Formula; System; Method; Remark; Result
non-crystalline In–Ga–Zn oxide with [In]:[Ga]:[Zn] = 3:1:1; "O atom (bonded to 3 In and 1 Zn; 2.75 Å from the defect) at interstitial H (charge -1; as a hydroxyl; nearest metals Zn at 2.5 Å, Ga at 2.5 Å, Zn at 2.5 Å, In at 2.6 Å and In at 2.8 Å)"; LAK on r2SCAN geometries; "such values missed their lab check; a learned potential made the glass; it may ionize in a larger cell; metals trap two of the electrons, and in HSE06 such forms are almost never as stable as charge +1; includes a lasting rearrangement of the glass"; quadrupole coupling C_Q of ¹⁷O 2.95 MHz
amorphous-phase InGaZnO4; O atom (bonded to 2 In and 1 Ga at 1.85 to 2.13 Å), sample 7, generated by quenching, no defect introduced; HSE06 on r2SCAN geometries; "such values missed their lab check; a learned potential made the glass"; quadrupole coupling C_Q of ¹⁷O 5.49 MHz
indium gallium oxide (amorphous, 1 In per 5 Ga); O atom (bonded to 1 In and 2 Ga at 1.81 to 2.32 Å), sample 1, generated by quenching, no defect introduced; r2SCAN; "such values missed their lab check; a learned potential made the glass"; "quadrupole coupling C_Q of ¹⁷O 5.20 MHz; field-gradient asymmetry η 0.85"
amorphous In-Ga-Zn oxide (In:Ga:Zn = 2:1:1); O atom (bonded to 2 In and 1 Ga at 1.81 to 2.19 Å), defect-free, quenched sample 7; HSE06 on r2SCAN geometries; "such values missed their lab check; a learned potential made the glass"; quadrupole coupling C_Q of ¹⁷O 4.94 MHz
non-crystalline In–Ga–Zn oxide with [In]:[Ga]:[Zn] = 5:1:3; "O atom (bonded to 3 In and 1 Zn; 2.57 Å from the defect) at an O vacancy (charge +2; the missing O was bonded to 3 In and 1 Ga; nearest metals In at 2.3 Å, In at 2.3 Å, Ga at 2.5 Å, In at 2.6 Å and In at 3.4 Å)"; LAK on r2SCAN geometries; "such values missed their lab check; a learned potential made the glass"; quadrupole coupling C_Q of ¹⁷O 3.93 MHz
gallium zinc oxide (amorphous, 2 Ga per 1 Zn); O atom (bonded to 3 Ga and 1 Zn at 1.82 to 2.25 Å), sample 2, generated by quenching, no defect introduced; r2SCAN; "such values missed their lab check; a learned potential made the glass"; "quadrupole coupling C_Q of ¹⁷O -3.51 MHz; field-gradient asymmetry η 0.77"
amorphous In2O3; "O atom (bonded to 4 In; 2.83 Å from the defect) (the higher in coupling of 2 such) at an O vacancy holding one H (charge +1; as H on metal; the missing O was bonded to 4 In; nearest metals In at 1.9 Å, In at 2.2 Å, In at 2.3 Å, In at 2.5 Å and In at 3.7 Å)"; HSE06 on r2SCAN geometries; "such values missed their lab check; a learned potential made the glass; the sign means little, as η is near 1"; quadrupole coupling C_Q of ¹⁷O 2.85 MHz
amorphous In-Ga-Zn oxide (In:Ga:Zn = 2:1:2); "O atom (bonded to 2 Ga and 2 Zn; 2.99 Å from the defect) at interstitial H (charge +1; as a hydroxyl; nearest metals Ga at 2.3 Å, Ga at 2.3 Å, Zn at 2.7 Å, In at 2.8 Å and Zn at 3.0 Å)"; HSE06 on r2SCAN geometries; "such values missed their lab check; a learned potential made the glass"; quadrupole coupling C_Q of ¹⁷O 4.47 MHz
non-crystalline In–Ga–Zn oxide with [In]:[Ga]:[Zn] = 2:3:1; "O atom (bonded to 2 Ga and 1 Zn; 3.85 Å from the defect) at an O vacancy holding two H (charge 0; as two H on metals; the missing O was bonded to 1 In and 2 Ga; nearest metals Ga at 1.8 Å, In at 2.1 Å, Ga at 2.5 Å, Zn at 3.3 Å and Ga at 3.4 Å)"; r2SCAN; "such values missed their lab check; a learned potential made the glass"; "quadrupole coupling C_Q of ¹⁷O 5.29 MHz; field-gradient asymmetry η 0.60"
non-crystalline In–Ga–Zn oxide with [In]:[Ga]:[Zn] = 10:1:1; O atom (bonded to 4 In at 2.22 to 2.29 Å), sample 3, generated by quenching, no defect introduced; LAK on r2SCAN geometries; "such values missed their lab check; a learned potential made the glass"; quadrupole coupling C_Q of ¹⁷O -2.60 MHz
indium zinc oxide (amorphous, 1 In per 1 Zn); "O atom (bonded to 3 In and 1 Zn; 3.78 Å from the defect) at an O vacancy holding one H (charge +1; as H on metal; the missing O was bonded to 1 In and 3 Zn; nearest metals Zn at 1.9 Å, In at 1.9 Å, Zn at 2.1 Å, Zn at 2.6 Å and Zn at 3.3 Å)"; LAK on r2SCAN geometries; "such values missed their lab check; a learned potential made the glass"; quadrupole coupling C_Q of ¹⁷O 2.55 MHz
non-crystalline In–Ga–Zn oxide with [In]:[Ga]:[Zn] = 1:3:2; "O atom (bonded to 1 In, 2 Ga and 1 Zn; 3.81 Å from the defect) at an O vacancy (charge 0; the missing O was bonded to 3 In and 1 Ga; nearest metals Ga at 1.7 Å, In at 2.2 Å, In at 2.5 Å, In at 2.6 Å and Zn at 3.1 Å)"; HSE06 on r2SCAN geometries; "such values missed their lab check; a learned potential made the glass"; quadrupole coupling C_Q of ¹⁷O 3.17 MHz
amorphous In-Ga-Zn oxide (In:Ga:Zn = 2:2:1); O atom (bonded to 2 In and 1 Zn at 1.88 to 2.15 Å), defect-free, quenched sample 7; LAK on r2SCAN geometries; "such values missed their lab check; a learned potential made the glass"; quadrupole coupling C_Q of ¹⁷O 3.44 MHz
non-crystalline In–Ga–Zn oxide with [In]:[Ga]:[Zn] = 1:2:1; O atom (bonded to 2 In and 1 Ga at 1.85 to 2.26 Å), sample 2, generated by quenching, no defect introduced; r2SCAN; "such values missed their lab check; a learned potential made the glass"; "quadrupole coupling C_Q of ¹⁷O 3.56 MHz; field-gradient asymmetry η 0.23"
indium gallium oxide (amorphous, 2 In per 1 Ga); "O atom (bonded to 4 In; 3.24 Å from the defect) at interstitial H (charge +1; as a hydroxyl; nearest metals Ga at 2.3 Å, Ga at 2.5 Å, In at 2.7 Å, In at 3.1 Å and In at 3.3 Å)"; r2SCAN; "such values missed their lab check; a learned potential made the glass; includes a lasting rearrangement of the glass"; "quadrupole coupling C_Q of ¹⁷O 1.31 MHz; field-gradient asymmetry η 0.67"
indium zinc oxide (amorphous, 1 In per 3 Zn); O atom (bonded to 2 In and 2 Zn at 1.95 to 2.24 Å), sample 4, generated by quenching, no defect introduced; LAK on r2SCAN geometries; "such values missed their lab check; a learned potential made the glass"; quadrupole coupling C_Q of ¹⁷O -1.48 MHz
non-crystalline In–Ga–Zn oxide with [In]:[Ga]:[Zn] = 1:1:4; "O atom (bonded to 4 Zn; 3.42 Å from the defect) at an O vacancy (charge +2; the missing O was bonded to 1 In, 1 Ga and 2 Zn; nearest metals Zn at 1.7 Å, Zn at 2.1 Å, Ga at 2.3 Å, In at 2.7 Å and Zn at 3.1 Å)"; LAK on r2SCAN geometries; "such values missed their lab check; a learned potential made the glass"; quadrupole coupling C_Q of ¹⁷O 2.39 MHz
non-crystalline In–Ga–Zn oxide with [In]:[Ga]:[Zn] = 1:1:2; "O atom (bonded to 1 In and 3 Zn; 3.74 Å from the defect) at an O vacancy holding two H (charge 0; as two H on metals; the missing O was bonded to 1 In and 3 Zn; nearest metals Zn at 1.8 Å, In at 2.1 Å, Zn at 2.1 Å, Zn at 2.6 Å and Zn at 3.5 Å)"; r2SCAN; "such values missed their lab check; a learned potential made the glass"; "quadrupole coupling C_Q of ¹⁷O 2.75 MHz; field-gradient asymmetry η 0.30"
indium zinc oxide (amorphous, 2 In per 1 Zn); "O atom (bonded to 4 In; 3.73 Å from the defect) at interstitial H (charge +1; as a hydroxyl; nearest metals In at 2.4 Å, In at 2.7 Å, In at 2.8 Å, In at 2.9 Å and In at 3.3 Å)"; HSE06 on r2SCAN geometries; "such values missed their lab check; a learned potential made the glass"; quadrupole coupling C_Q of ¹⁷O -2.63 MHz
amorphous In-Ga-Zn oxide (In:Ga:Zn = 4:2:3); O atom (bonded to 1 In, 1 Ga and 2 Zn at 1.91 to 2.21 Å), defect-free, quenched sample 2; HSE06 on r2SCAN geometries; "such values missed their lab check; a learned potential made the glass"; quadrupole coupling C_Q of ¹⁷O 2.71 MHz
amorphous In-Ga-Zn oxide (In:Ga:Zn = 2:1:3); "O atom (bonded to 2 In and 2 Zn; 2.92 Å from the defect) at an O vacancy holding one H (charge +1; as H on metal; the missing O was bonded to 2 In and 2 Zn; nearest metals In at 1.9 Å, Zn at 1.9 Å, In at 2.4 Å, Zn at 2.4 Å and Zn at 3.7 Å)"; LAK on r2SCAN geometries; "such values missed their lab check; a learned potential made the glass"; quadrupole coupling C_Q of ¹⁷O -3.29 MHz
gallium zinc oxide (amorphous, 1 Ga per 2 Zn); "O atom (bonded to 1 Ga and 2 Zn; to 1 Ga and 3 Zn without the defect; 2.96 Å from the defect) at an O vacancy holding one H (charge +1; as H on metal; the missing O was bonded to 4 Zn; nearest metals Zn at 1.8 Å, Zn at 2.0 Å, Zn at 2.5 Å, Zn at 3.0 Å and Ga at 3.0 Å)"; r2SCAN; "such values missed their lab check; a learned potential made the glass"; "quadrupole coupling C_Q of ¹⁷O 4.02 MHz; field-gradient asymmetry η 0.83"
non-crystalline In–Ga–Zn oxide with [In]:[Ga]:[Zn] = 5:1:6; O atom (bonded to 3 In and 1 Zn at 2.12 to 2.19 Å), sample 2, generated by quenching, no defect introduced; HSE06 on r2SCAN geometries; "such values missed their lab check; a learned potential made the glass; the sign means little, as η is near 1"; quadrupole coupling C_Q of ¹⁷O -3.64 MHz
amorphous-phase Ga2O3; O atom (bonded to 3 Ga at 1.81 to 2.02 Å), sample 2, generated by quenching, no defect introduced; r2SCAN; "such values missed their lab check; a learned potential made the glass"; "quadrupole coupling C_Q of ¹⁷O 4.61 MHz; field-gradient asymmetry η 0.66"